According to rMS-RPBEl, the (101̄1) surface plane of FeCu₂Al₄ [R3̄m, rhombohedral] (10.5 Å slab) has a density of states within about 0.2 eV of the Fermi level of 0.401 states/eV per atom.

At the PBEsol level, a (010) surface slab of Y₂GeAs (roughly 11 angstroms thick, using the ordered phase's crystallographic axes, outermost yttrium atoms replaced by scandium) shows a density of states within about 0.2 eV of the Fermi level of 0.531 states/eV per atom.

According to HSE06, a (001) film of WAl (about 12 Å thick ({100} on the underlying cubic axes), with Pt for the outermost Al) has a density of states within about 0.2 eV of the Fermi level of 0.540 states/eV per atom.

According to MS1, the (0 0 1) surface plane of VP₄ [C2/c, monoclinic] (10.8 Å slab) has a density of states within about 0.2 eV of the Fermi level of 0.406 states/eV per atom.

According to HSE06, a (110) surface slab of ThSb (thickness: approx. 11 Å) has a density of states within about 0.2 eV of the Fermi level of 0.637 states/eV per atom.

At the r²SCAN+D3(BJ) level, Sr3Ca4Zn [P4/mmm] shows a density of states within about 0.2 eV of the Fermi level of 1.146 states/eV per atom.

At the r²SCAN+rVV10 level, delta-Al3Ni2 [P-3m1] shows a density of states within about 0.2 eV of the Fermi level of 0.235 states/eV per atom.

At the r2SCAN level, the (1 1 0) surface plane of Rh₄CoGa₅ [P4/mmm, tetragonal] (8.4 Å slab) shows a density of states within about 0.2 eV of the Fermi level of 0.377 states/eV per atom, a spin polarisation near the Fermi level of -5.71 % and a largest spin moment on one atom of 1.174 μB.

According to LDA, the (1 1 0) surface plane of TiTaWRu [P4mm, tetragonal] (17.7 Å slab) has a density of states within about 0.2 eV of the Fermi level of 0.807 states/eV per atom.

According to SG4, the (1 1 0) surface plane of Nb₄Ru₅Ni [C2/m, monoclinic] (8.0 Å slab) has a density of states within about 0.2 eV of the Fermi level of 0.876 states/eV per atom.

According to HSEsol, the (101̄0) surface plane of Sr₂PtIn₆ [P3̄m1, trigonal] (5.7 Å slab) (remark: doubtful) has a density of states within about 0.2 eV of the Fermi level of 0.375 states/eV per atom.

At the HISS level, a (101̄0) surface slab of Au₅Al (film thickness ca. 13 Å, Miller–Bravais indices {11-20} in the hexagonal parent, Cu substitution at the outermost Au positions) shows a density of states within about 0.2 eV of the Fermi level of 0.300 states/eV per atom.